Computed values

1. N2TaV in Pmm2, [100] axis strained by -3%, remaining dimensions unchanged: PBEsol computed band gap E_g 0.00 eV
2. GeN8Si3Sn2 in Pm, [001] axis strained by -3.6%, remaining dimensions unchanged: HSE06@PBE computed direct gap E_g,dir 3.479 eV
3. sinoite (disilicon dinitride oxide), (010) in-plane biaxial strain of -1.5%: PBEsol distance from oxygen to the furthest atom in its first coordination sphere 1.627 Å, strain along the (010) plane normal 0.668 %
4. In6GaAs7 in R3m, -0.5% biaxial strain in the (0001) plane: PET-MAD-S 1.6 (machine-learned potential) volume per atom 27.4 Å³ per atom
5. AgFeGeO4 in P6_222: r2SCAN magnetic moment 0.24 μ_B/atom
6. CuPt-ordered Ga2AsSb in R3m: PBE volume per atom 26.9 Å³ per atom
7. LaOBiTe2 in P4/nmm: PBE+D3(BJ) second-order elastic constant C13 33.67 GPa, second-order elastic constant C33 70.24 GPa, second-order elastic constant C44 7.69 GPa, Poisson's ratio (Voigt–Reuss–Hill average) 0.336
8. Mn3O8Zn2 in C2/m: PBEsol E_f -1.69 eV per atom